[WC] LaCa7 [P-6m2]: electronic DOS in a window of about ±0.2 eV centered on the Fermi energy = 1.577 states/eV per atom
[vdW-DF] ordered In0.8Ga0.2Sb [R3m] (remark: doubtful): electronic DOS in a window of about ±0.2 eV centered on the Fermi energy = 0.041 states/eV per atom
[PBE+rVV10L+U] AgPdCs2F6 [Fm-3m]: electronic DOS in a window of about ±0.2 eV centered on the Fermi energy = 0.414 states/eV per atom
[LDA+SOC] Ag2Na [Fd-3m], under 2.5 GPa: electronic DOS in a window of about ±0.2 eV centered on the Fermi energy = 0.267 states/eV per atom